Computed values

Calculations on the (0001) surface of BaCa2Mg9 (space group R-3m) (terminated by BaMg2 over 3 Mg) with r2SCAN meta-GGA yield a work function of 3.34 eV.

Calculations on the (100) surface of NaAu2 (space group Fd-3m) (ending in half a plane of Na over 2 Au) with r2SCAN meta-GGA yield a work function of 3.63 eV.

Calculations on the (10-14) surface of Cu3Cr8SnS16 (space group R3m) (terminated by a half layer of Cr4S8 over 2 Cu, Cr4S8 and CuSn) with r2SCAN meta-GGA yield a work function of 5.61 eV.

With r2SCAN meta-GGA, we obtain for the (001) surface of U2O2Te (space group I4/mmm) (terminated by a half layer of Te over U) a work function of 4.25 eV.